{"formula": "O interstitial at the a-SiO2/a-InGaZnO4 interface, structural model 2", "case": "6.3 Å into the amorphous InGaZnO4 from interface 2, bonded to 1 Ga + 1 In + 1 Zn at charge +2, bonded to 1 Ga + 1 In + 1 Zn at charge -2", "xc": "HSE", "remark": "one site in one model; the glass itself may hold the carrier; this method missed its lab check", "transition level above valence band of amorphous InGaZnO4 (+2/+1) [eV]": 0.84, "transition level below conduction band of amorphous InGaZnO4 (+2/+1) [eV]": 1.78, "transition level above valence band of amorphous SiO2 (+2/+1) [eV]": 1.60, "transition level below conduction band of amorphous SiO2 (+2/+1) [eV]": 5.87}
{"formula": "interstitial O near the a-Al2O3/a-InGaZnO4 interface", "case": "amorphous Al2O3 layer, 5.0 Å away from interface 2, bonded to 1 oxygen when the charge is +2 and to 3 aluminum when it is -2", "xc": "r²SCAN", "remark": "one site in one model; the glass itself may hold the carrier; its depth differs with its charge; the same calculation in HSE06 missed its lab check", "transition level above valence band of amorphous InGaZnO4 (0/-2) [eV]": 1.23}